Simulation summary

At the HSE06 hybrid DFT level, the (110) surface plane of Ta4Mo5 (I4/mmm, No. 139) (film thickness 6.8 Å) shows a calculated VBM–CBM gap of 0.00 eV. At the HSE06 hybrid DFT level, a neutral Au-on-In antisite in Au3In4 (I-43d, No. 220) (Au-rich limit, 28-atom supercell) (remark: doubtful: it includes the strain energy of another functional's geometry) shows a ΔEf of 0.02 eV. According to rev-vdW-DF2, W6S8Te3Se (Cm, No. 8) has an enthalpy of formation of -0.64 eV per atom. At the DFT (PBEsol) level, a neutral vacancy on the C sublattice (7-fold site) in Y2FeC4 (Ibam, No. 72) (28-atom supercell) shows a near-Fermi-level density of states (DOS, window half-width ≈ 0.4 eV) of 0.339 states/eV per atom.